{"compound": "As2O8SiSr", "system": "(100) thin film, about 12 Å thick (on the ordered crystal's own axes)", "method": "optB88-vdW", "vacuum work function [eV]": 7.5}
{"compound": "IrPt3(311) surface", "space_group": "Pm-3m", "system": "11.7 Å film", "method": "hybrid DFT (HSE06)", "vacuum work function [eV]": 5.6}
{"compound": "Al4IrNi2Rh(11-20) surface", "space_group": "R-3m", "system": "10.4 Å film", "method": "DFT (r2SCAN)", "vacuum work function [eV]": 4.9}
{"compound": "MgAg8Sn2", "space_group": "C2/m", "system": "(110) surface, 11.8 Å film", "method": "DFT (PBEsol)", "vacuum work function [eV]": 4.3}
{"compound": "Au2GaZr", "system": "(110) thin film, about 9 Å thick, with Ag for the outermost Au", "method": "hybrid DFT (HSE06)", "remark": "doubtful: this k-mesh is coarse for a metal", "vacuum work function [eV]": 4.4}
{"compound": "Ba2Rh(100) surface", "space_group": "P4_2/mnm", "system": "10.7 Å film", "method": "hybrid DFT (HSE06)", "vacuum work function [eV]": 2.1}
{"compound": "Ag2AsMn2S6(110) surface", "space_group": "C2/m", "system": "15.2 Å film", "method": "HSE12", "remark": "not the ground state; doubtful: this k-mesh is coarse for a metal", "vacuum work function [eV]": 5.1}
{"compound": "Nb2FeGa3", "space_group": "P63/mmc", "system": "(10-10) surface, 8.7 Å film", "method": "hybrid DFT (HSE06)", "remark": "doubtful", "vacuum work function [eV]": 4.1}
{"compound": "In2LaPd4(101) surface", "space_group": "I4/mmm", "system": "13.1 Å film", "method": "r2SCAN+SOC", "vacuum work function [eV]": 4.4}
{"compound": "As2CrMo(010) surface", "space_group": "Pmc2_1", "system": "18.7 Å film", "method": "r2SCAN+rVV10", "vacuum work function [eV]": 3.5}
{"compound": "SbSeTe(100) surface", "space_group": "C2/m", "system": "12.5 Å film", "method": "DFT (r2SCAN)", "vacuum work function [eV]": 5.5}
{"compound": "AlCaZn3(100) surface", "space_group": "I4mm", "system": "8.3 Å film", "method": "HSEsol", "vacuum work function [eV]": 3.8}